hafnium(IV) oxide (HfO₂) (P4₂/nmc, tetragonal), nickel at an interstitial site (Niᵢ)
functional: HSE
shortest Ni–O separation, defect charge +4: 1.82 Å
shortest Ni–O separation, defect charge +3: 1.82 Å
shortest Ni–O separation, defect charge +2: 1.99 Å
shortest Ni–O separation, defect charge +1: 2.00 Å
shortest Ni–O separation, defect charge -2: 1.98 Å

rutile titanium(IV) oxide (P4₂/mnm, tetragonal), substitutional nickel on the titanium site (Ni_Ti)
functional: r²SCAN
shortest Ni–O separation, defect charge -2: 2.01 Å
off-center distance of the Ni dopant, charge state -2: 0.00 Å